Simulation summary

C14 TiZn2 [P63/mmc, no. 194], Ni-on-Zn substitution (12-fold site), 1-in-24 replacement by PET-OMat-S (machine-learned potential) -> substitution energy -0.24 eV
tetragonal Pd2MnTe4 [I41/amd, no. 141] by DFT-PBEsol -> lattice constant a 7.832 Å, lattice constant c 11.06 Å
trigonal Ta2WMo5N8 [P3m1, no. 156] by r2SCAN+rVV10 -> density of states within about 0.4 eV of the Fermi level 0.344 states/eV per atom
orthorhombic KCd2F5(100) slab [Immm, no. 71], film 3.5 angstroms in thickness by HISS -> ionization energy 8.98 eV
monoclinic NaLiN6 [P2/m, no. 10] by DFT-r2SCAN -> density 1.948 g/cm³, mean distance to the nearest neighbour 1.460 Å, mean distance from Li to its 6 nearest neighbours 2.290 Å, mean distance from Na to its 6 nearest neighbours 2.422 Å
triclinic Au6Cu3Ga2 [P-1, no. 2] by DFT-HSE06 -> density of states within about 0.4 eV of the Fermi level 0.239 states/eV per atom
In6GaAs7 [R3m] by PET-OMat-S (machine-learned potential) -> bulk modulus 49 GPa
orthorhombic La2Cu4AlSn3 [C222, no. 21], Ga-on-Sn substitution (4-fold site), 1-in-9 replacement by r2SCAN+SOC -> density of states within about 0.4 eV of the Fermi level 0.389 states/eV per atom